Q: What does transition-state theory on ωB97M-V//r2SCAN+rVV10 give for the reaction C4H11O2Si* + H* → C4H10 + H2O2Si* at a full inhibitor layer of butyltrihydroxysilane (bound by Si(nBu)(OH)3 + H* → SiC4H11O2* + H2O; 2.8 per nm²) on amorphous SiO2 surface with an OH density of 4.1 nm⁻² (A = 1.45 nm² per cell) (remark: r2SCAN+rVV10 missed its lab check on layers' densities and losses; a higher saddle may lie on the way; one patch of a glass that a learned potential made; the slab has a lower form; with estimated vibrations)?
A: The log10(k_f/s⁻¹) at 250 °C is -11.4.